Computed values

[PBEsol] calcite (CaCO3): a-axis length = 5.000 angstrom, lattice constant c = 16.89 angstrom; vs measured: a = 4.99, c = 17.002 Å (trigonal)
[PBE+D3(BJ)] WMoS3Te [P3m1], As substituting for Te (next to 3 W), 16.7% As: a-axis length = 3.219 angstrom, lattice constant c = 24.91 angstrom, mean dopant–neighbour distance over the 3 closest atoms = 2.579 angstrom, ΔV/V (per-atom volumes) = -1.015 %